{"compound": "Al2O3 on the As-terminated (001) face of In0.5Ga0.5As", "system": "regular As-As bond with added 2 H (charge +2; 1.1 Å into the In0.5Ga0.5As from the interface; nearest its centre are H at 1.2 Å, As at 1.9 Å and H at 1.9 Å) in a stack", "method": "PBEsol on HSE06 geometries", "remark": "atoms' shifts narrowly missed their lab check; one small model of the interface; the alloy is an ordered stand-in; atoms move off their sites", "initial-state Al 2p binding-energy shift caused by the defect (one atom 3.6 Å from the defect's centre) [eV]": 0.35, "initial-state As 3d binding-energy shift caused by the defect (one atom 3.7 Å from the defect's centre) [eV]": 0.52, "initial-state O 1s binding-energy shift caused by the defect (one atom 3.8 Å from the defect's centre) [eV]": 0.56, "initial-state As 3d binding-energy shift caused by the defect (one atom 3.8 Å from the defect's centre) [eV]": 0.54, "initial-state In 3d binding-energy shift caused by the defect (one atom 3.9 Å from the defect's centre) [eV]": 0.37, "initial-state Ga 2p binding-energy shift caused by the defect (one atom 4.2 Å from the defect's centre) [eV]": 0.34}